Cu3BiSe4 (I-42m, No. 121) was studied in LDA, where its enthalpy of formation equals -0.2 eV per atom. Cs2SnF2Br4 (C2/m) was studied in HSE06, where its enthalpy of formation equals -1.9 eV per atom. La2TbAg (Imm2) was studied in PBEsol (remark: not the ground state), where its enthalpy of formation equals -0.1 eV per atom. Within r2SCAN, Li2C2N2SeS (P1, No. 1) (ordered P1 structure with 56% unlike-atom pairs) is found to have an enthalpy of formation of -0.4 eV per atom. AgZn5 (P-62m, No. 189) was studied in PET-OMAD-S (machine-learned potential), where its enthalpy of formation equals -0.1 eV per atom. La4AuAg2In (R-3m, No. 166) was studied in optB88-vdW (remark: doubtful: it includes the strain energy of another functional's geometry), where its enthalpy of formation equals -0.5 eV per atom. Within r2SCAN, Ti3Co2PdSi3 (Cm, No. 8) is found to have an enthalpy of formation of -0.4 eV per atom. Within mBEEF, In4As3PS4 (Cm) (remark: doubtful: it includes the strain energy of another functional's geometry) is found to have an enthalpy of formation of -0.3 eV per atom. Within PET-OMat-S (machine-learned potential), PCl5 (phosphorus(V) chloride) (P2_1/c, No. 14) (remark: doubtful: it includes the strain energy of another functional's geometry) is found to have an enthalpy of formation of -0.8 eV per atom. Experiment gives PCl5 (P4/n) a formation enthalpy of -106 kcal/mol (relative to white phosphorus). NbCrP (P-62m) was studied in RPA@r2SCAN, where its enthalpy of formation equals -0.8 eV per atom. Within SevenNet-0 (machine-learned potential), InTaP2O8 (C2/m, No. 12) is found to have an enthalpy of formation of -2.3 eV per atom. Within r2SCAN+rVV10, Hf4PtSe5Te5 (P3m1, No. 156) is found to have an enthalpy of formation of -1.1 eV per atom. Within PBEsol, CrInAl2 (I4/mmm, No. 139) is found to have an enthalpy of formation of 0.1 eV per atom. Within TM, Ni6BBi2 (Fm-3m, No. 225) is found to have an enthalpy of formation of 0.0 eV per atom. Within rMS-RPBEl, Ca2Ni2Cu (Immm, No. 71) (remark: doubtful: it includes the strain energy of another functional's geometry) is found to have an enthalpy of formation of 0.0 eV per atom. Within r2SCAN+rVV10, TiSn3SSe7 (P3m1, No. 156) (remark: doubtful: it includes the strain energy of another functional's geometry) is found to have an enthalpy of formation of -0.7 eV per atom. Li2InBS4 (Ama2, No. 40) was studied in r2SCAN, where its enthalpy of formation equals -1.0 eV per atom. CsRbHgTe (P4_222, No. 93) was studied in HSE06, where its enthalpy of formation equals -0.8 eV per atom. Within HSE06, CsKCuBrCl6 (P4/nmm, No. 129) is found to have an enthalpy of formation of -1.0 eV per atom. In2Al2AsSb3 (Fmm2, No. 42) was studied in r2SCAN, where its enthalpy of formation equals -0.3 eV per atom. InTlF6 (R-3, No. 148) was studied in r2SCAN, where its enthalpy of formation equals -2.4 eV per atom. Ba2PdO2F2 (I4/mmm, No. 139) was studied in optB88-vdW (remark: doubtful: it includes the strain energy of another functional's geometry), where its enthalpy of formation equals -2.9 eV per atom. Mg2Cd3Se3Te2 (R3m) was studied in PET-OMat-S (machine-learned potential), where its enthalpy of formation equals -0.8 eV per atom. Within LDA, PtIr2Si2 (P-3m1, No. 164) is found to have an enthalpy of formation of -0.6 eV per atom. RbIn3I4 (Cmmm, No. 65) was studied in PBEsol, where its enthalpy of formation equals -0.8 eV per atom. Within vdW-DF3-opt1, AuPbSeF (P4/nmm, No. 129) is found to have an enthalpy of formation of -1.0 eV per atom. Ta3PdSi3 (C2/m, No. 12) was studied in MACE-MPA-0 (machine-learned potential), where its enthalpy of formation equals -0.5 eV per atom. SrP (P6_3/mmc, No. 194) (B4-type starting model) was studied in PBEsol, where its enthalpy of formation equals -0.4 eV per atom. Within HSE06, Sr2Mg2ZnHg3Si4 (P1) (remark: doubtful: it includes the strain energy of another functional's geometry) is found to have an enthalpy of formation of -0.2 eV per atom. V2CTe (P63/mmc) was studied in RPA@r2SCAN, where its enthalpy of formation equals -0.3 eV per atom. Rb2Sn2AsBi (P3m1, No. 156) was studied in SevenNet-l3i5 (machine-learned potential), where its enthalpy of formation equals -0.3 eV per atom. Within HSE06, Sc4PtAg2Ga (R-3m, No. 166) is found to have an enthalpy of formation of -0.7 eV per atom.